Computed values

r2SCAN+rVV10 run on SrVN₂ (strontium vanadium nitride) (space group #129) finished: largest local moment = 0.63 μB, saturation magnetization = 0.00 T, energy of the lowest non-ferromagnetic order relative to the ferromagnetic state = -18 meV per magnetic atom
DFT (r2SCAN) run on Co₂CuTe (cobalt copper telluride) (space group #164) (remark: the magnetic order is undecided) finished: largest local moment = 2.08 μB, saturation magnetization = 0.67 T, modulus of the electron spin polarization P(EF) = 50 %, energy of the lowest non-ferromagnetic order relative to the ferromagnetic state = 0.0 meV per magnetic atom
r2SCAN+U run on Ni₁₀Mn₃O₁₆ (nickel manganese oxide) (space group #12) finished: largest local moment = 2.71 μB, saturation magnetization = 0.12 T, energy of the lowest non-ferromagnetic order relative to the ferromagnetic state = -76 meV per magnetic atom
DFT (r2SCAN) run on CsTi₃O₆ (cesium titanium oxide) (space group #8) (remark: the magnetic order is undecided) finished: largest local moment = 0.36 μB, saturation magnetization = 0.07 T, energy of the lowest non-ferromagnetic order relative to the ferromagnetic state = 0.0 meV per magnetic atom
r2SCAN+U run on GaMnSbO₆ (space group #102) finished: largest local moment = 2.64 μB, saturation magnetization = 0.38 T, energy of the lowest non-ferromagnetic order relative to the ferromagnetic state = 1 meV per magnetic atom
r2SCAN+U run on spessartine (Al₂Mn₃Si₃O₁₂) (remark: the magnetic order is undecided) finished: largest local moment = 4.36 μB, saturation magnetization = 0.00 T, energy of the lowest non-ferromagnetic order relative to the ferromagnetic state = -3 meV per magnetic atom
DFT (r2SCAN) run on spinel V₃O₄ (remark: the magnetic order is undecided) finished: largest local moment = 1.74 μB, saturation magnetization = 0.00 T
DFT (r2SCAN) run on Cu₃Ru₄O₁₂ (copper ruthenium oxide) (space group #204) finished: largest local moment = 1.13 μB, saturation magnetization = 0.41 T, modulus of the electron spin polarization P(EF) = 97 %, energy of the lowest non-ferromagnetic order relative to the ferromagnetic state = 28 meV per magnetic atom
r2SCAN+rVV10 run on Rb₂NaGdH₆ (rubidium sodium gadolinium hydride) (space group #225) (remark: the magnetic order is undecided) finished: largest local moment = 6.83 μB, saturation magnetization = 0.00 T, energy of the lowest non-ferromagnetic order relative to the ferromagnetic state = 0.0 meV per magnetic atom
r2SCAN+U run on Ni2Al2O2(AsO3)(AsO4) (space group P-1) finished: largest local moment = 1.71 μB, saturation magnetization = 0.00 T, energy of the lowest non-ferromagnetic order relative to the ferromagnetic state = -4 meV per magnetic atom
DFT (r2SCAN) run on Al₁₇ReWZr₃₅C₁₈ (space group #156) (remark: the magnetic order is undecided) finished: largest local moment = 0.16 μB, saturation magnetization = 0.01 T, modulus of the electron spin polarization P(EF) = 0.00 %
DFT (r2SCAN) run on Pd-Pt compound PdPt₅ (space group #164) (remark: the magnetic order is undecided) finished: largest local moment = 0.39 μB, saturation magnetization = 0.23 T, modulus of the electron spin polarization P(EF) = 28 %, energy of the lowest non-ferromagnetic order relative to the ferromagnetic state = 0.0 meV per magnetic atom
DFT (r2SCAN) run on CuMn₂Te₆ (copper manganese telluride) (space group #61) finished: largest local moment = 4.30 μB, saturation magnetization = 0.00 T, modulus of the electron spin polarization P(EF) = 0.00 %, energy of the lowest non-ferromagnetic order relative to the ferromagnetic state = -29 meV per magnetic atom
DFT (r2SCAN) run on MnZrN (manganese zirconium nitride) (space group #129) finished: largest local moment = 3.07 μB, saturation magnetization = 0.00 T, modulus of the electron spin polarization P(EF) = 0.00 %, energy of the lowest non-ferromagnetic order relative to the ferromagnetic state = -23 meV per magnetic atom
DFT (r2SCAN) run on Ni-Pt compound Ni₁₃Pt₁₁ (space group #164) finished: largest local moment = 1.01 μB, saturation magnetization = 0.52 T, modulus of the electron spin polarization P(EF) = 49 %, energy of the lowest non-ferromagnetic order relative to the ferromagnetic state = 37 meV per magnetic atom
DFT (r2SCAN) run on Mn2Fe3Sb4 (space group P42/m) finished: largest local moment = 3.49 μB, saturation magnetization = 0.95 T, modulus of the electron spin polarization P(EF) = 42 %, energy of the lowest non-ferromagnetic order relative to the ferromagnetic state = 57.7 meV per magnetic atom
r2SCAN+rVV10 run on TaSeS (space group #5) finished: largest local moment = 0.33 μB, saturation magnetization = 0.00 T, modulus of the electron spin polarization P(EF) = 0.00 %, energy of the lowest non-ferromagnetic order relative to the ferromagnetic state = -10 meV per magnetic atom
DFT (r2SCAN) run on Ti₉Ru₁₅Ge₈ (titanium ruthenium germanide) (space group #134) (remark: the magnetic order is undecided) finished: largest local moment = 1.08 μB, saturation magnetization = 0.00 T, modulus of the electron spin polarization P(EF) = 0.00 %, energy of the lowest non-ferromagnetic order relative to the ferromagnetic state = -2.9 meV per magnetic atom
DFT (r2SCAN) run on La₃CSb (space group #194) finished: largest local moment = 0.09 μB, saturation magnetization = 0.09 T, modulus of the electron spin polarization P(EF) = 2 %
DFT (r2SCAN) run on Ba-Ca-Zn compound BaCaZn (space group #164) (remark: the magnetic order is undecided) finished: largest local moment = 0.09 μB, saturation magnetization = 0.02 T, modulus of the electron spin polarization P(EF) = 30 %
r2SCAN+U+rVV10 run on CuCa₂O₂I₂ (space group #124) finished: largest local moment = 0.59 μB, saturation magnetization = 0.00 T, energy of the lowest non-ferromagnetic order relative to the ferromagnetic state = -172 meV per magnetic atom
DFT (r2SCAN) run on Ti₂FeSi₂ (titanium iron silicide) (space group #12) finished: largest local moment = 1.06 μB, saturation magnetization = 0.00 T, modulus of the electron spin polarization P(EF) = 0.00 %, energy of the lowest non-ferromagnetic order relative to the ferromagnetic state = -19 meV per magnetic atom
r2SCAN+U run on Mg32V7MoO40 (space group P2/m) finished: largest local moment = 2.23 μB, saturation magnetization = 0.38 T
DFT (r2SCAN) run on NaMoN₂ (sodium molybdenum nitride) (space group #194) (remark: the magnetic order is undecided) finished: largest local moment = 0.22 μB, saturation magnetization = 0.14 T, modulus of the electron spin polarization P(EF) = 54 %, energy of the lowest non-ferromagnetic order relative to the ferromagnetic state = 0.0 meV per magnetic atom
DFT (r2SCAN) run on V-Fe-Ru-Al compound VFeRuAl (space group #129) (remark: the magnetic order is undecided) finished: largest local moment = 2.64 μB, saturation magnetization = 0.00 T, modulus of the electron spin polarization P(EF) = 0.00 %, energy of the lowest non-ferromagnetic order relative to the ferromagnetic state = -1 meV per magnetic atom
DFT (r2SCAN) run on LiMnPd₁₄S₁₆ (lithium manganese palladium sulfide) (space group #5) finished: largest local moment = 3.83 μB, saturation magnetization = 0.00 T, energy of the lowest non-ferromagnetic order relative to the ferromagnetic state = -3 meV per magnetic atom
DFT (r2SCAN) run on IrFeSc₄RbTe₂ (space group #123) finished: largest local moment = 2.01 μB, saturation magnetization = 0.05 T, modulus of the electron spin polarization P(EF) = 6 %, energy of the lowest non-ferromagnetic order relative to the ferromagnetic state = 8 meV per magnetic atom
hybrid DFT (HSE06) run on Pb15RhS32 (space group C2) (remark: the magnetic order is undecided) finished: largest local moment = 0.21 μB, saturation magnetization = 0.01 T
DFT (r2SCAN) run on NbV₂S₄ (niobium vanadium sulfide) (space group #11) finished: largest local moment = 1.72 μB, saturation magnetization = 0.00 T, modulus of the electron spin polarization P(EF) = 0.00 %, energy of the lowest non-ferromagnetic order relative to the ferromagnetic state = -125 meV per magnetic atom
r2SCAN+U+rVV10 run on MnSe₂O₇ (space group #15) finished: largest local moment = 4.19 μB, saturation magnetization = 0.00 T, energy of the lowest non-ferromagnetic order relative to the ferromagnetic state = -6 meV per magnetic atom
DFT (r2SCAN) run on MoFeAs₂ (molybdenum iron arsenide) (space group #11) finished: largest local moment = 2.66 μB, saturation magnetization = 0.00 T, modulus of the electron spin polarization P(EF) = 0.00 %, energy of the lowest non-ferromagnetic order relative to the ferromagnetic state = -57 meV per magnetic atom
r2SCAN+rVV10 run on Cd₁₂Hg₂GdLiS₁₆ (space group #121) (remark: the magnetic order is undecided) finished: largest local moment = 6.97 μB, saturation magnetization = 0.10 T, energy of the lowest non-ferromagnetic order relative to the ferromagnetic state = -1 meV per magnetic atom